[PBEsol ΔSCF on r2SCAN+rVV10 geometries] monoclinic ZrO₂(-111) hydroxylated to 4.5 bridged OH groups/nm², surface Zr atom (bonded to 6 O, and to I of the adsorbate; 1.6 Å below the adsorbate-free surface's top heavy atom) beside intact adsorbed EtI, coverage 0.75 per nm² (remark: its lab check passed, but had no case like this; less sure for a transition metal in a compound): Zr 3d5/2 binding energy shift relative to the substrate peak = -0.24 eV